Calculated properties

Calculations on Zr3NbN4 (#25) with SevenNet-0 (machine-learned potential) yield a ΔHf of -1.52 eV/atom.